Calculated properties

| Formula | Symmetry | System | Method | Phonon frequency at 50% of cumulative κ_lat (grain size 100 nm) [cm⁻¹] | Phonon frequency at 90% of cumulative κ_lat (grain size 100 nm) [cm⁻¹] |
|---|---|---|---|---|---|
| CaAgAsO4 | No. 63 | at T = 300 K | r2SCAN | 72 | 231 |
| TaMnIrAl | No. 216 | at T = 600 K | r2SCAN | 99 | 171 |
| AuAlCr4S8 | No. 216 | at T = 600 K | r2SCAN | 108 | 228 |
| Sr3Mn2TiO9 | No. 164 | at T = 300 K | r2SCAN+U | 151 | 370 |
| MgZnNiF6 | No. 163 | at T = 300 K | r2SCAN+U | 86 | 222 |
| MgScRhO4 | Imma | at 600 K | r2SCAN | 105 | 229 |
| AgCoO2 | P63/mmc | at 600 K | r2SCAN+U | 178 | 344 |
| CaUO4 | No. 166 | at T = 600 K | r2SCAN | 107 | 461 |
| Ba3SnO | Imma | at 300 K | r2SCAN+rVV10 | 58 | 237 |
| CaMnSn | No. 129 | at T = 600 K | r2SCAN | 60 | 153 |
| Ba2LaSbO6 | R-3 | at 300 K | r2SCAN | 126 | 388 |
| MgInSb | No. 62 | at T = 300 K | r2SCAN+rVV10 | 33 | 113 |
| BaSrCu2O4 | No. 38 | at T = 600 K | r2SCAN | 70 | 326 |
| ZnCl2 | I-42d | at 300 K | r2SCAN+rVV10 | 40 | 98 |
| pyrochlore Y2Mn2O7 | - | at T = 300 K | r2SCAN+U | 104 | 334 |
| Sr2CaTe3 | No. 164 | at T = 600 K | r2SCAN+rVV10 | 60 | 94 |